Calculated properties

Task: estimate the ωB97M-V/SMD//B3LYP-D4 result for CH3C(O)OOH + SiF3(SiH2SiH3) → CH3COOH + SiF3(OSiH2SiH3) (in water) (in pure water, 1 M undissociated molecules, continuum solvation only) (remark: checked against only a few measurements).
Answer: Gibbs free energy of reaction at 25 °C -528.0 kJ mol⁻¹ and electronic energy of reaction -533.5 kJ mol⁻¹

Q: What does transition-state theory on HSE06-D3(BJ)//r2SCAN+rVV10 with a ωB97M-V cluster correction give for the etch step (*O)3Si(NH2) + HF(g) + HF(g) → (*O)2SiF(NH2) + *OH + HF(g) (HF breaking the Si-O back bond, with a second HF as the proton's relay) on low-cristobalite SiO2(101) with 4.9 NH2 per square nanometre (in-plane cell area of 1.63 nm²) (remark: r2SCAN+rVV10 missed its lab check on barriers; a higher saddle may lie on the way; the products lie above the transition state; the surface is metastable, as it has a lower form)?
A: The log10 of the forward rate constant (s⁻¹) at 25 °C, starting from the adsorbed reactant is -14.1, the log10 of the forward rate constant (s⁻¹) at 250 °C, starting from the adsorbed reactant is -2.8 and the log10 of the forward rate constant (s⁻¹) at 600 °C, starting from the adsorbed reactant is 3.2.

Q: What does harmonic transition-state theory on r2SCAN+rVV10//rev-vdW-DF2 give for the reaction H2* → 2 H* on Si-terminated C54-TiSi2(111) precovered with 10.3 Cl per nm² (A = 1.36 nm²) (remark: the same calculation in rev-vdW-DF2 missed its lab check on clean surfaces' barriers; the layer has a lower arrangement that the search missed; the barrier may be far too high, as the path may not begin at the reactant's lowest pose; the surface itself rearranges; counts from the reactant's rearranged layer; the top may be too high, as its layer is in a higher form than the reactant's; may include a further rebuilding of the surface)?
A: The log₁₀ of the reaction probability per gas-surface collision at 300 °C, without blocking by the layer is -5.1.

Q: What does ωB97M-V/SMD//B3LYP-D4 with 12 explicit outer waters and a learned potential's vibrations give for the aqueous conversion of [Zr(HPO4)2(OH)(H2O)2]⁻ (pentagonal bipyramidal, singlet, ligand bound by 4 phosphoryl O, protonated at phosphoryl O ×2) to [Zr(HPO4)2(OH)(H2O)4]⁻ (dodecahedral, singlet, ligand bound by 3 phosphoryl O, protonated at phosphoryl O ×2) (balanced by liquid water; ligand, in any protonation state: phosphate) (remark: not checked against measurements; unsure by about 10 kJ/mol)?
A: The change in standard Gibbs free energy at 25 °C is 7.0 kJ mol⁻¹.

Task: estimate the HISS result for La on Si's site near the interface of nitrided SiO2 on the polar faces of 4H-SiC (depth 2.9 Å into 4H-SiC measured from interface 1, the (0001) Si face of 4H-SiC facing nitrided SiO2) (remark: one site in one model).
Answer: defect level (+2/0) above E_V of 4H-SiC 0.78 eV and defect level (0/-1) above E_V of 4H-SiC 1.31 eV

Q: What does optB86b-vdW on r2SCAN geometries give for Zr_Al in rhodium aluminide (RhAl) [#221] (remark: not checked against measurements)?
A: The solution energy of Zr relative to bulk Zr and bulk Al is 0.91 eV.

Q: What does rev-vdW-DF2 give for Si3H8* → SiH3SiHSiH3* + H* on the Sc/Si-terminated ScSi(010) surface (lattice constants c < a < b) (remark: this method missed its lab check; it probably has a faster way to split)?
A: The forward barrier E_a,fwd, referenced to the adsorbed reactant is 0.49 eV and the energy of the activated complex relative to the reactant in the gas phase is -1.78 eV.

Q: What does r2SCAN give for an O atom (bonded to 1 Ga and 3 Zn; 2.88 Å from the defect) at an O vacancy (charge +2; the missing O was bonded to 1 Ga and 3 Zn; nearest metals Zn at 2.3 Å, Zn at 2.5 Å, Zn at 2.6 Å, Ga at 2.8 Å and Zn at 3.2 Å) in amorphous multicomponent oxide with In, Ga and Zn cations in a mole ratio of 1:3:6 (remark: not checked against measurements; a learned potential made the glass; includes a lasting rearrangement of the glass; without the cell's charged background, about 0.2 eV higher per unit of positive charge; with the core hole its sign may differ)?
A: The initial-state O 1s core-level shift (CLS) from the mean O binding energy in the defect-free film is 0.12 eV and the initial-state ΔBE(O 1s) vs. the same atom without the defect is -0.05 eV.

Q: What does HSE06 give for Sb_Y in cubic yttrium(III) oxide (charge +1, spin 1/2, on the Y site with 6 O at a mean 2.28 Å, about C3 symmetry, nucleus: Y with 6 O at 2.24 to 2.33 Å, 4.01 Å from the atom with the most spin, mean of 3 alike) (remark: this charge is never the stable one)?
A: The net unpaired spin inside the atomic Voronoi polyhedron is 0.003 electrons, the N_p↑ − N_p↓ in the atom's PAW sphere is 0.001 electrons and the d-orbital spin population in the atom's PAW sphere is 0.002 electrons.

Task: estimate the harmonic transition-state theory on RPBE//rev-vdW-DF2 result for the reaction Rh(CH2CHCHCH2)(Cp)* + O* → Rh(Cp)* + CH2CHCHCH2O* on Rh(211) precovered with 7.9 O per nm² (A = 1.78 nm²) (remark: the layer rearranges into a higher form than its reference, and a lower one may exist; may be too fast, as any rise to the separated fragments isn't counted).
Answer: 200 °C forward rate constant per site at unit coverages, log10(k/s⁻¹) -4.7, 300 °C forward rate constant per site at unit coverages, log10(k/s⁻¹) -1.3 and 400 °C forward rate constant per site at unit coverages, log10(k/s⁻¹) 1.0

Task: estimate the rev-vdW-DF2 result for 5 Ti(N(CH3)2)4 + 3 SiH3CH3 → Ti5Si3 + 20 CH3NCH2 + 13 H2 + 3 CH4 (Ti5Si3 solid, all other species gaseous) (remark: this method missed its lab check, putting depositions too far uphill).
Answer: ΔE_rxn (electronic) 25.56 eV, free energy change of the reaction at 200 °C, 1 bar of each gas 4.01 eV, free energy change of the reaction at 300 °C, 1 bar of each gas 0.21 eV and free energy change of the reaction at 400 °C, 1 bar of each gas -3.61 eV

Q: What does r2SCAN give for Cr migration by the vacancy mechanism in NiAl [Pm-3m] (on Al's site, paired with a vacancy of Al) (remark: not checked against measurements; activation energies built on it missed their lab check)?
A: The migration barrier in all three dimensions is 2.31 eV and the E_saddle,max (solute hops) − E_min (solute–vacancy pair) is 2.31 eV.